Calculated properties

Q: What does r2SCAN give for a Zn dopant on a Li site in LiAg3Br4 [I-42m, No. 121] (1 in 4)?
A: The substitution energy is 3.21 eV.

Q: What does r²SCAN+SOC give for an In dopant on a Sc site in Y4ScS4 [I4/m, No. 87] (1 in 4)?
A: The substitution energy is 2.06 eV.

Q: What does PET-OMat-S (machine-learned potential) give for Zn substituting for Al in Ti3Cu4Al [Pmm2] (1 in 4)?
A: The substitution energy is 0.67 eV.

Task: estimate the SevenNet-l3i5 (machine-learned potential) result for a Zr dopant on a Pu site in C15 PuIr2 (1 in 8).
Answer: substitution energy -0.20 eV

Q: What does LDA give for a Ge dopant on an As site (site 3 of 4) in In3GaP2As2 [R3m, No. 160] (1 in 12) (remark: doubtful: it includes the strain energy of another functional's geometry)?
A: The substitution energy is 1.17 eV.

Task: estimate the optB86b-vdW result for B substituting for Ge in clinopyroxene MgGeO3 [C2/c] (1 in 8) (remark: doubtful: it includes the strain energy of another functional's geometry).
Answer: substitution energy 0.34 eV

Q: What does r²SCAN+SOC give for a Zr dopant on a Hf site in HfTaN2 [P-3m1, No. 164] (1 in 9) (remark: doubtful: it includes the strain energy of another functional's geometry)?
A: The substitution energy is -0.16 eV.

Task: estimate the SevenNet-l3i5 (machine-learned potential) result for N substituting for S (next to 3 Cd) in PbCd3S4 [Cm] (1 in 16).
Answer: substitution energy 2.57 eV